DFT-LDA gives a parallel bilayer of PtSe2 on HfSe2 in AbC AbC stacking (sites lettered from the bottom, anions in capitals, strained to a common lattice) (remark: not checked against measurements) a valence band maximum relative to the vacuum above of -5.615 eV and a conduction band minimum relative to the vacuum above of -5.392 eV.
r2SCAN ΔSCF on r2SCAN+rVV10 geometries gives a Cl atom (bonded to Si of the surface) of reacted PCl3 (split into Cl2P (on Ni and Si) and Cl (on Si)) on bare Pnma-NiSi(010) (shortest cell edge along b) (adsorption density 0.89 nm⁻²) (remark: not checked against measurements; the thin slab distorts; the surface is metastable, as it has a lower form; other products may be lower) a core-level Cl 2p3/2 binding-energy shift (relative to Cl bonded to P in gaseous PCl3, after adding the adsorbate-free surface's work function) of -3.02 eV, an initial-state part of the Cl 2p3/2 shift (relative to Cl bonded to P in gaseous PCl3, after adding the adsorbate-free surface's work function) of -0.71 eV and a final-state (screening) part of the Cl 2p3/2 shift (relative to Cl bonded to P in gaseous PCl3, after adding the adsorbate-free surface's work function) of -2.31 eV.
HSE06-D3(BJ)//r2SCAN+rVV10 gives an inhibitor layer of butanethiol (bound by BuSH + OH* → C4H9S* + H2O) on amorphous MoO3 with 4.1 OH/nm² (model of the native oxide on Mo) (1.46 nm² of surface per supercell) (remark: r2SCAN+rVV10 missed its lab check on layers' densities and losses; one patch of a glass that a learned potential made; the full layer is unfavourable at 200 °C and 100 Pa; this layer may not form) a reaction energy per added molecule (from 3.4 to 4.1 per nm²) of 0.03 eV.
LAK + Landauer transport predicts that Al substituting for Ru at the asymmetric 52.2° grain boundary (3 -4 0)/(2 -11 10) (Σ75) in CsCl-type RuAl (lowest arrangement found, 1.5 antisite atoms per nm²) (remark: the same calculation in r2SCAN missed its lab check on pure metals' clean boundaries; includes any change in the boundary's own structure) has a specific resistance added to the clean boundary's of 0.219 fΩ m².
ωB97X-D3(BJ) predicts that gaseous SiCl3(NH2)⁻ (doublet, anion of: aminotrichlorosilane) has a zero-point energy of 0.833 eV, a lowest harmonic wavenumber of 103 cm-1 and a highest harmonic wavenumber of 3715 cm-1.
r2SCAN meta-GGA predicts that Si3N4 (P63/m) (β-Si3N4-type structure, in compression along [0001], other stresses relaxed) has a lowest phonon frequency (over a small supercell's wavevectors without the translations, negative if imaginary, at 10% compressive strain) of 6.08 THz.
harmonic transition-state theory on r2SCAN+rVV10//rev-vdW-DF2 predicts that the reaction Mo(CH3C(O)CHC(CH2)O)* → Mo* + CH3C(O)CHC(CH2)O* on Mo(321) (remark: the same calculation in rev-vdW-DF2 missed its lab check on barriers) has a log10 of the forward rate constant in s⁻¹ (200 °C) of 4.2, a log10 of the forward rate constant in s⁻¹ (300 °C) of 5.6, a log10 of the forward rate constant in s⁻¹ (400 °C) of 6.7 and a log10 of the backward rate constant in s⁻¹ (300 °C, per site at unit coverages) of 6.4.
r2SCAN meta-GGA gives an O atom (bonded to 2 In and 1 Zn; 3.77 Å from the defect) at interstitial H (charge -1; as H on metal; nearest metals In at 1.8 Å, In at 2.8 Å, Ga at 3.0 Å, Zn at 3.2 Å and In at 3.3 Å) in amorphous InGaZnO4 of low density (5.24 g/cm³) (remark: not checked against measurements; a learned potential made the glass; usually not the lowest form at this charge; includes a lasting rearrangement of the glass; without the cell's charged background, about 0.2 eV higher per unit of positive charge; with the core hole its sign may differ) an initial-state O 1s binding-energy shift (relative to its element's mean in the defect-free film) of -0.77 eV and an initial-state O 1s binding-energy shift (relative to the same atom without the defect) of -0.13 eV.
rev-vdW-DF2 predicts that one O atom replacing one Al atom 5.3 Å under the Al-terminated (110) face of Al3Ta (oxygen relaxes away from the ideal site) (remark: this method missed its lab check on pure metals) has a substitution energy (O taken from gaseous H2O minus H2, Al returned to solid Al) of 2.15 eV.
LAK on r2SCAN geometries gives an O atom (bonded to 2 In and 2 Ga; 2.51 Å from the defect) at an O vacancy holding one H (charge -1; as H on metal; the missing O was bonded to 3 In and 1 Ga; nearest metals In at 2.0 Å, Ga at 2.1 Å, In at 2.2 Å, In at 2.4 Å and Ga at 3.2 Å) in indium gallium oxide (amorphous, 1 In per 1 Ga) (remark: such values missed their lab check; a learned potential made the glass; it may ionize in a larger cell; metals trap two of the electrons, and in HSE06 such forms are almost never as stable as charge +1) a quadrupole coupling C_Q of ¹⁷O of 3.11 MHz.
PBE0-D3(BJ) gives gaseous Cr(vtms)(CO)5 (vtms: vinyltrimethylsilane) a dipole moment of 3.27 D, a HOMO energy of -6.72 eV, a computed HOMO-LUMO gap of 5.46 eV, a zero-point energy of 524.5 kJ/mol, a standard entropy at 298 K of 631 J/(mol K) and a harmonic wavenumber of the strongest infrared band of 2074 cm-1.
r2SCAN+rVV10//rev-vdW-DF2 gives the reaction Ru(dmbd)(CO)* → Ru(CO)* + dmbd* on Ru(10-15) (dmbd: 2,3-dimethylbutadiene) (remark: this method puts whole depositions too far uphill) a reaction energy (each species adsorbed separately) of -0.23 eV.
ωB97M-V//r2SCAN+rVV10 predicts that the reaction O-H* + GaMe3 → O-GaMe2* + CH4 (first ligand exchange) on hydroxylated monoclinic ZrO2(-111), with 2.3 terminal OH, 2.3 bridging OH and 2.3 H2O per nm² (1.33 nm² cell) (remark: r2SCAN+rVV10 missed its lab check on barriers) has a transition-state energy (relative to the separated reactants) of -0.22 eV and a reverse barrier (from the adsorbed products) of 2.13 eV.
r2SCAN meta-GGA gives C in an interstitial site at the coherent twin boundary with (112) twin plane in cubic Ta (Im-3m) (with an in-plane translation away from the ideal structure) (remark: not checked against measurements; may be too low, as whole planes slid; may not be converged with the cell's size) a segregation energy (on the lowest site in the fault, negative if bound) of -0.563 eV.
r2SCAN+rVV10 gives polar o-Hf0.5Zr0.5O2 with 12.5% of the cations replaced by B and 3.12% of the O sites left vacant as compensation (zero stress, one Hf14Zr14B4O62 special quasirandom structure (SQS)) a mean Bader charge of B of 2.42 e, a mean Bader charge of Hf of 2.73 e, a mean Bader charge of Zr of 2.68 e and a mean Bader charge of O of -1.38 e.
r2SCAN+rVV10 gives NEt3 adsorbed on amorphous HfO2 with 6.7 OH per nm² (coverage 0.84 per nm², intact) (remark: one small patch, and a learned potential made the glass) a net Bader charge on the adsorbate of 0.02 e and a vacuum level shift on adsorption of -0.35 eV.
ωB97M-V//ωB97X-D3(BJ) predicts that gaseous Ge(OH) (name: hydroxogermanium) (remark: not checked against measurements) has a vertical ionization energy of 7.05 eV, an adiabatic ionization energy of 6.77 eV, a vertical electron affinity of 0.41 eV, an adiabatic electron affinity of 0.53 eV and an anion vertical detachment energy of 0.64 eV.
r2SCAN+rVV10 predicts that the reaction Zn* + F* + SiI4(g) → ZnI* + SiFI3(g) at a top Zn atom (originally bonded to 4 F and 1 O) on fluorinated wz-ZnO(10-10), 11.9 F nm⁻² (periodic surface cell, 1.34 nm² in area) (remark: not checked against measurements; the surface is metastable, as it has a lower form) has a reaction energy of the ligand's uptake of -1.46 eV.
r2SCAN meta-GGA predicts that a Ga atom (neighbours O at 1.88, 1.89 and 1.93 Å; nearest metal Zn at 2.98 Å; 1.85 Å from the defect) with the most spin in its sphere at an O vacancy (charge +1; the missing O was bonded to 1 In and 3 Ga; nearest metals Ga at 1.8 Å, Ga at 2.1 Å, Ga at 2.5 Å, In at 2.5 Å and Ga at 3.2 Å) in amorphous In-Ga-Zn-O (In:Ga:Zn = 1:4:1) (remark: not checked against measurements; a learned potential made the glass; this method's Ga and In couplings were 30 to 70% too small in two measured radicals; the isotropic part lacks core polarization; this form is never the stable one in HSE06) has an isotropic ⁶⁹Ga hyperfine coupling of 3405 MHz, a principal ⁶⁹Ga hyperfine value (smallest in size) of 3325 MHz, a principal ⁶⁹Ga hyperfine value (middle in size) of 3327 MHz and a principal ⁶⁹Ga hyperfine value (largest in size) of 3563 MHz.
r2SCAN-D4//ωB97X-D3(BJ) predicts that NH2⁻ formation from gaseous RuCl(NH2) by electron-induced ion-pair dissociation, leaving RuCl⁺ (remark: not checked against measurements) has a thermochemical threshold energy at 0 K of 10.71 eV.
PBEsol ΔSCF on r2SCAN+rVV10 geometries predicts that a C atom (in CF2; bonded to 2 F, and to O and Si of the surface) of reacted CF2 (turned into CHF2O (with OH from the slab, on Si)) on α-cristobalite SiO2(101) surface with 4.9 single silanol groups per nm² (adsorption density 0.61 nm⁻²) (remark: not checked against measurements; other products may be lower) has a core-level C 1s binding-energy shift (relative to C bonded to 2 F in gaseous CF2) of -2.21 eV.
ωB97M-V/SMD//B3LYP-D4 predicts that the first transition state in the aqueous cleavage of the Ge-Ge bond of GeH2(GeH3)-GeH3 (a cluster model of germanium) by OH⁻ (3 further explicit waters, etchant at 1 mol/L, direct path with no adduct; at this point: Ge-O forms, Ge-Ge breaks and H transfer) (remark: the vibrations don't confirm a saddle) has a Ge-Ge Wiberg bond order (bond to the leaving group) of 0.30, an intrinsic atomic orbital charge on the central Ge of 0.57 e, an intrinsic atomic orbital charge on the leaving Ge of -0.30 e and a Ge-O Wiberg bond order (forming bond) of 0.55.
HSE06 hybrid DFT gives a C vacancy near the interface of SiO2 on 4H-SiC(11-20) (3.8 Å past interface 2 into 4H-SiC, position bonded to 4 silicon atoms) (remark: one site in one model) a net spin moment (charge state 0) of 0.00 μB and a shortest distance across the vacancy, Si-Si (charge state 0) of 2.42 Å.
r2SCAN meta-GGA gives the (111) surface of ZrC (Fm-3m) (16.3 Å slab, relaxed in the 1×1 cell, cut between atomic planes 1.36 Å apart, with Zr outermost on one side and C on the other, on the side cut with C outermost, for the C atom 1.94 Å below the outermost atom) (remark: may depend on the slab's thickness; r2SCAN probably overstates the clean faces' magnetism) an outward displacement from the bulk site of -0.01 Å, a lateral displacement from the bulk site of 0.02 Å, a Bader charge of -0.88 e, a shortest C-C distance of 1.332 Å and an atomic magnetic moment of 0.00 μB.
ωB97M-V//ωB97X-D3(BJ) predicts that the gas-phase dissociative ionization e⁻ + Si(iPr)F2 → Si(iPr)F⁺ + F + 2 e⁻ (remark: not checked against measurements) has a thermochemical threshold energy at 0 K of 13.31 eV.
rev-vdW-DF2//r2SCAN+rVV10 predicts that the reaction BH3(g) → BH2* + H* (dissociative adsorption) at the two atoms of one dimer (bare Si and bare Si) on clean Si(001)-2×1 at an in-plane strain of +1.5% (slab model with a 2.44 nm² lateral cell) (remark: r2SCAN+rVV10 missed its lab check on barriers) has an activation barrier (from the adsorbed state) of 0.06 eV, a transition-state energy (relative to the separated reactants) of -1.93 eV and a reverse barrier of 0.03 eV.
ωB97M-V//ωB97X-D3(BJ) gives the gas-phase dissociation YCl2(OMe)⁺ → YCl(OMe) + Cl⁺ (remark: not checked against measurements) a dissociation energy at 0 K of 8.59 eV.
transition-state theory on ωB97M-V//r2SCAN+rVV10 predicts that the reaction CH3* + H* → CH2* + H2(g) (elimination from an adsorbed fragment; the group's H leaves with the other site's H) at two bonded surface atoms (Ga-CH3 and N-H) on otherwise clean GaN(10-10) surface (slab model with a 1.32 nm² lateral cell) (remark: not checked against measurements) has a log10 of the rate constant of crossing the barrier in s⁻¹ (700 °C) of -11.5, a log10 of the rate constant of crossing the barrier in s⁻¹ (900 °C) of -7.3 and a log10 of the rate constant of crossing the barrier in s⁻¹ (1100 °C) of -4.2.
LC-ωPBE-D3(BJ)/SMD//B3LYP-D4 with no outer waters predicts that the aqueous conversion of [YCl(H2O)7]²⁺ (dodecahedral, singlet) to [YCl(H2O)6]²⁺ (capped octahedral, singlet) (reaction balanced with liquid water) (remark: not checked against measurements) has a standard Gibbs energy change at 25 °C of 4.4 kJ/mol.
ωB97M-V//PBE0-D3(BJ) gives the gas-phase reaction GaEtCl2 → GaHCl2 + C2H4 (remark: not checked against measurements) a reaction enthalpy at 298 K of 124.8 kJ/mol, a Gibbs energy of reaction at 298 K and 1 bar of 82 kJ/mol, a Gibbs energy of reaction at 500 K and 1 bar of 52 kJ/mol and a Gibbs energy of reaction at 700 K and 1 bar of 21 kJ/mol.
r2SCAN+rVV10 gives HF/Pd(111), clean surface (molecular adsorption, coverage 0.95 nm⁻²) a net Bader charge on the adsorbate of -0.06 e and a work function change on adsorption of 0.33 eV.
DFT (PBEsol) gives Ti at the coincidence interface of Cu(111) with O-terminated α-Al2O3(0001) (one solute atom per 0.72 nm², matched at 13:4 surface cells, rotated by 13.9°, Al2O3 strained by -4.2% and -4.2%) (remark: the same calculation in r2SCAN missed its lab check; an idealized interface, with no sites tried inside the Al2O3; a lower, rearranged form isn't counted; the conductor would break within itself first; the fracture surfaces are metastable; the bare oxygen-rich face may have a lower form) a Rice-Wang change in the work of separation per solute atom (negative if embrittling) (solute on the Cu fracture surface) of 5.28 eV.